crystal  space group  case  functional  remark  log₁₀ solubility of B (B/host atomic ratio) at 100 °C  log₁₀ solubility of B (B/host atomic ratio) at 400 °C  log₁₀ solubility of B (B/host atomic ratio) at 800 °C
Ni2Si  Pnma  interstitial B, under 1 bar each of B2H6 and H2, if no compound forms  r2SCAN meta-GGA  not checked against measurements  -23.1  -10.6  -4.6
vanadium aluminum carbide (V2AlC)  P6_3/mmc, no. 194  interstitial boron (B_i), p(B2H6) = p(H2) = 1 bar, assuming no compound formation  r2SCAN meta-GGA  not checked against measurements  -18.3  -7.8  -2.8